According to PET-MAD-S 1.6 (machine-learned potential), Na4In4Po3Te (space group Cm) has a formation enthalpy of -0.64 eV per atom.
At the RPA@r2SCAN level, the vanadium niobium titanium nitride VNb2TiN4 (space group P3m1, No. 156) shows a formation enthalpy of -1.19 eV per atom.
According to HSE06+D3(BJ), Ti2Re2S7Te (space group Pm, No. 6) has a formation enthalpy of -1.02 eV per atom.
At the GGA-PBEsol level, the scandium indium lead iodide ScInPbI6 (space group P312, No. 149) shows a formation enthalpy of -1.03 eV per atom.
According to RPA@r2SCAN, TaCu intermetallic (space group Pm-3m, No. 221) has a formation enthalpy of 0.20 eV per atom.
At the HSE06 hybrid DFT level, Ta4Nb5 (space group P-3m1) shows a formation enthalpy of 0.00 eV per atom.
According to GGA-PBEsol, the molybdenum nickel gallium sulfide Mo4NiGaS8 (space group F-43m, No. 216) has a formation enthalpy of -0.83 eV per atom.
At the DFT-LDA level, BiSnPS6 (space group R3, No. 146) (remark: doubtful: it includes the strain energy of another functional's geometry) shows a formation enthalpy of -0.29 eV per atom.